Calculated properties

| crystal | system | theory | remark | quadrupole coupling C_Q of ²H [MHz] | field-gradient asymmetry η |
|---|---|---|---|---|---|
| amorphous ternary oxide containing indium and zinc in a mole ratio of 1 to 1 | H atom (neighbours In at 1.76 Å (which has 4 O), In at 2.44 Å (5 O); nearest O at 2.39 and 2.53 Å) at an O vacancy with one H 4.2 Å away (charge +1; as H on metal; the missing O was bonded to 3 In and 1 Zn; the metals nearest to the vacant site are In at 2.0 Å, In at 2.3 Å, In at 2.5 Å, Zn at 2.6 Å and Zn at 2.6 Å) | LAK on r²SCAN geometries | such values missed their lab check, which had only other elements; a learned potential made the glass | 0.061 | 0.06 |
| amorphous ternary oxide containing gallium and zinc in a mole ratio of 1 to 5 | H atom (neighbours Zn at 1.68 Å (which has 3 O), Zn at 1.90 Å (3 O), Zn at 2.09 Å (4 O); nearest O at 2.65 and 2.95 Å) at an O vacancy holding one H (charge +1; as H on metal; the missing O was bonded to 1 Ga and 3 Zn; nearest metals Zn at 1.7 Å, Zn at 2.1 Å, Zn at 2.2 Å, Ga at 3.0 Å and Zn at 3.4 Å) | HSE06 on r²SCAN geometries | such values missed their lab check, which had only other elements; a learned potential made the glass | 0.055 | 0.30 |
| amorphous InGaZnO4 of low density (5.53 g/cm³) | H atom (of a hydroxyl; nearest O at 0.976 and 2.65 Å; its O has Ga at 2.01 Å (which has 5 O), Zn at 2.02 Å (5 O), Ga at 2.21 Å (5 O); H at 1.83 Å) at two interstitial H from a split H2 (charge 0; as one H on metal and a hydroxyl; the metals nearest to either H are Zn at 1.6 Å, Ga at 2.4 Å, Zn at 2.5 Å, Ga at 2.6 Å and Zn at 2.7 Å) | HSE06 on r²SCAN geometries | such values missed their lab check, which had only other elements; a learned potential made the glass | 0.269 | 0.02 |
| amorphous ternary oxide containing gallium and zinc in a mole ratio of 2 to 1 | H atom (neighbours Zn at 1.73 Å (which has 3 O), Ga at 1.76 Å (4 O); nearest O at 2.48 and 2.51 Å) at an O vacancy with one H 2.8 Å away (charge -1; as H on metal; the missing O was bonded to 2 Ga and 1 Zn; the metals nearest to the vacant site are Ga at 1.5 Å, Ga at 1.5 Å, Zn at 2.6 Å, Ga at 3.5 Å and Zn at 3.5 Å) | r²SCAN | such values missed their lab check, which had only other elements; a learned potential made the glass; metals trap two of the electrons | -0.035 | 0.80 |
| amorphous In-Ga-Zn-O (In:Ga:Zn = 1:3:2) | H atom (of a hydroxyl; nearest O at 0.983 and 1.94 Å; its O has Ga at 2.05 Å (which has 3 O), Zn at 2.11 Å (4 O), In at 2.34 Å (6 O)) at interstitial H (charge -1; as a hydroxyl; nearest metals Ga at 2.3 Å, Zn at 2.4 Å, Zn at 2.7 Å, In at 2.8 Å and Ga at 2.8 Å) | r²SCAN | such values missed their lab check, which had only other elements; a learned potential made the glass; metals trap two of the electrons, and in HSE06 such forms are almost never as stable as charge +1; includes a lasting rearrangement of the glass | 0.240 | 0.07 |
| amorphous In-Ga oxide (In:Ga = 1:1) | H atom (neighbours Ga at 1.73 Å (which has 4 O), Ga at 1.75 Å (3 O); nearest O at 2.48 and 2.58 Å) at an O vacancy holding two H (charge +2; as one H on metal and a hydroxyl; the missing O was bonded to 3 Ga; nearest metals Ga at 1.9 Å, Ga at 2.0 Å, Ga at 2.4 Å, In at 3.3 Å and Ga at 3.3 Å) | LAK on r²SCAN geometries | such values missed their lab check, which had only other elements; a learned potential made the glass | 0.078 | 0.17 |
| amorphous ternary oxide containing indium and gallium in a mole ratio of 1 to 2 | H atom (of a hydroxyl; nearest O at 1.000 and 1.64 Å; its O has Ga at 1.96 Å (which has 5 O), In at 2.17 Å (6 O), In at 2.64 Å (7 O)) at an O vacancy holding two H (charge +2; as one H on metal and a hydroxyl; the missing O was bonded to 1 In and 2 Ga; nearest metals Ga at 1.9 Å, In at 2.2 Å, Ga at 2.5 Å, Ga at 2.8 Å and Ga at 3.6 Å) | HSE06 on r²SCAN geometries | such values missed their lab check, which had only other elements; a learned potential made the glass | 0.190 | 0.12 |
| amorphous In-Ga-Zn-O (In:Ga:Zn = 4:1:1) | H atom (neighbours In at 2.01 Å (which has 5 O), In at 2.02 Å (4 O), In at 2.41 Å (5 O); nearest O at 2.80 and 2.81 Å) at an O vacancy holding one H (charge -1; as H on metal; the missing O was bonded to 3 In; nearest metals In at 2.0 Å, In at 2.1 Å, In at 2.3 Å, In at 3.1 Å and In at 3.3 Å) | HSE06 on r²SCAN geometries | such values missed their lab check, which had only other elements; a learned potential made the glass; metals trap two of the electrons, and in HSE06 such forms are almost never as stable as charge +1; includes a lasting rearrangement of the glass | 0.042 | 0.43 |
| amorphous ternary oxide containing gallium and zinc in a mole ratio of 1 to 1 | H atom (of a hydroxyl; nearest O at 0.986 and 1.75 Å; its O has Ga at 1.86 Å (which has 4 O), Zn at 1.97 Å (4 O)) at interstitial H (charge +1; as a hydroxyl; nearest metals Ga at 2.4 Å, Zn at 2.4 Å, Ga at 2.7 Å, Ga at 2.7 Å and Zn at 2.9 Å) | LAK on r²SCAN geometries | such values missed their lab check, which had only other elements; a learned potential made the glass; includes a lasting rearrangement of the glass | 0.226 | 0.12 |
| amorphous ternary oxide containing gallium and zinc in a mole ratio of 1 to 2 | H atom (of a hydroxyl; nearest O at 0.984 and 1.89 Å; its O has Ga at 1.91 Å (which has 4 O), Zn at 2.02 Å (4 O)) at interstitial H (charge +1; as a hydroxyl; nearest metals Ga at 2.5 Å, Zn at 2.5 Å, Zn at 2.8 Å, Ga at 3.0 Å and Zn at 3.3 Å) | HSE06 on r²SCAN geometries | such values missed their lab check, which had only other elements; a learned potential made the glass; includes a lasting rearrangement of the glass | 0.236 | 0.11 |
| amorphous In-Ga-Zn-O (In:Ga:Zn = 2:1:3) | H atom (of a hydroxyl; nearest O at 0.996 and 1.63 Å; its O has Ga at 1.87 Å (which has 4 O), In at 2.17 Å (5 O)) at an O vacancy holding two H (charge +2; as one H on metal and a hydroxyl; the missing O was bonded to 1 Ga and 3 Zn; nearest metals Zn at 1.9 Å, Zn at 2.0 Å, Zn at 2.3 Å, Ga at 3.1 Å and Zn at 3.4 Å) | LAK on r²SCAN geometries | such values missed their lab check, which had only other elements; a learned potential made the glass | 0.198 | 0.08 |
| amorphous In-Ga-Zn oxide (In:Ga:Zn = 1:2:1) | H atom (of a hydroxyl; nearest O at 0.989 and 1.75 Å; its O has Zn at 2.02 Å (which has 4 O), In at 2.22 Å (6 O), In at 2.28 Å (6 O)) at interstitial H (charge -1; as a hydroxyl; nearest metals Zn at 2.3 Å, Ga at 2.6 Å, In at 2.7 Å, In at 2.7 Å and In at 2.8 Å) | r²SCAN | such values missed their lab check, which had only other elements; a learned potential made the glass; metals trap two of the electrons, and in HSE06 such forms are almost never as stable as charge +1; includes a lasting rearrangement of the glass | 0.219 | 0.06 |